{"formula": "Ag3Au3Zn2", "sg": "Cmcm, no. 63", "xc": "r²SCAN", "silver 4d density of states at the Fermi energy per eV per silver atom": 0.049, "gold 5d density of states at the Fermi energy per eV per gold atom": 0.067, "zinc 3d density of states at the Fermi energy per eV per zinc atom": 0.005}
{"formula": "Cs2Cu2SeS", "sg": "Amm2, no. 38", "xc": "HSE", "calculated smallest direct band-gap energy Eg,dir [eV]": 2.61, "calculated electronic band gap Eg with SOC included [eV]": 2.60}
{"formula": "ScGaSn2", "sg": "P4/mmm, no. 123", "xc": "r²SCAN", "magnitude of the Ga quadrupole coupling constant [MHz]": 23.6, "maximum gallium nuclear quadrupole resonance (NQR) frequency [MHz]": 11.8, "zz component of the Sn electric-field-gradient tensor in its principal axis system [×10²¹ V/m²]": 12.7, "η of the EFG at Sn": 0.44}
{"formula": "Cs10Te4Se", "sg": "I4/m, no. 87", "xc": "r2SCAN+rVV10", "VB1–VB2 splitting [eV]": 0.00}